In5P2Bi3 (space group I-4m2, no. 119)
functional: DFT-PBEsol
wavenumber of the lowest-lying optical phonon at the Brillouin zone centre (negative if imaginary): 17.13 cm-1

MgZrIrCo (space group F-43m)
functional: hybrid DFT (HSE06)
V/N: 15 Å^3/atom

KCd2InSe4 (space group I-42m, no. 121), biaxially strained by +2% in the (001) plane
functional: hybrid DFT (HSE06)
remark: doubtful: it relaxed to a cell whose proportions differ from the given one's by over 8%
calculated band gap: 1.5 eV

diiron silicide (space group P-3m1, no. 164), under +1.5% shear between [0001] and [11-20]
functional: hybrid DFT (HSE06)
N(E) within ~0.2 eV of E_F: 0.362 states/eV per atom
spin polarization P close to the Fermi level: -42.51 %
max. atomic spin moment m_s: 3.093 μ_B